Task: estimate the PET-OMAD-S (machine-learned potential) result for In3GaAs2Sb2 [P-4m2].
Answer: E$_f$ -0.1 eV/atom

Q: What does r2SCAN+rVV10 give for tetragonal Nb$_4$N$_3$ (biaxial ε$_∥$ = +3%, (001) plane)?
A: The density of electronic states g(E) within roughly 0.2 eV on either side of the Fermi level is 0.398 states/eV per atom.